CrWMo2O12 in P1; PBEsol; mean separation ⟨d⟩ between chromium and its 6 closest neighbors: 1.883 angstrom